First-principles data

Si [Fd-3m], ordered Be-for-Si substitution (1 per 16 Si sites), F-43m Si15Be cell, zero net charge, [111] tensile loading, transverse and shear stresses relaxed | r²SCAN (remark: on a coarse k-mesh that may miss the band edges) | band gap at the r2SCAN peak stress (highest occupied to lowest unoccupied level, zero if the solute adds carriers): 0.00 eV
Ge [Fd-3m], C_Ge at the 90° Shockley partial, Burgers vector 1/6⟨112⟩, line along ⟨110⟩, glide plane (111), core structure: glide set, with the double-period reconstruction, one defect per 16.1 Å of line | dielectric-dependent r2SCAN hybrid on r2SCAN geometries (remark: the same calculation in r2SCAN missed its lab check in Si; an electronic state is unsure) | dislocation binding energy of the defect with charge 0, positive if attractive: 0.81 eV
gaseous InMe2(SiH3), name: dimethyl(silyl)indium | ωB97M-V//ωB97X-D3(BJ) (remark: not checked against measurements) | IE_v: 8.86 eV | adiabatic IP: 7.98 eV | VEA: 0.10 eV | EA_ad: 0.63 eV | vertical detachment energy of the anion: 1.33 eV
gas-phase dissociative electron attachment e⁻ + MeCH=NH → CH3CNH + H⁻, parent molecule: ethanimine | ωB97M-V//ωB97X-D3(BJ) (remark: not checked against measurements) | thermochemical threshold at 0 K: 3.28 eV